With band alignment (HSE06, as a correction to r2SCAN+rVV10), we obtain for the (112) surface of LiGaTe2 (P-4m2) (remark: about 1.6 eV less on a face of like energy) a depth of the valence band edge below the water oxidation level at pH 7 with the HSE06 hybrid functional of 0.52 eV.